| compound | system | method | remark | transition level above valence band of 4H-SiC (0/-1) [eV] |
|---|---|---|---|---|
| Si vacancy with 2 N in place of 2 C beside it near the interface of nitrided SiO2 on the polar faces of 4H-SiC | 3.2 Å deep on the 4H-SiC side of interface 1, nitrided SiO<sub>2</sub>/Si-face 4H-SiC(0001) | HISS | one site in one model; a broken-symmetry spin state; the same calculation in HSE06 missed its lab check | 1.96 |